CdAl₄Sb₄Se (R3m, No. 160), uniaxial strain ε = -2.4% along [11-20] by r2SCAN => V/N 29.0 Å³ per atom